RPBE on rescaled PBEsol geometries run on aluminum (Al) (Fm-3m, #225), A-step kink (close-packed edge, square microfacet) on (111) terraces, calculated on vicinal (15 13 23) with 9.3 Å wide terraces and a kink–kink distance of 12.8 Å, no reconstruction (remark: the same calculation in r2SCAN+rVV10 missed its lab check; not converged with the slab's thickness or the k-mesh) finished: kink formation energy Ek = 56 meV, estimated mean kink–kink distance for noninteracting thermal kinks at T = 25 °C = 1.5 nm, estimated mean kink–kink distance for noninteracting thermal kinks at T = 200 °C = 0.84 nm, estimated mean kink–kink distance for noninteracting thermal kinks at T = 400 °C = 0.65 nm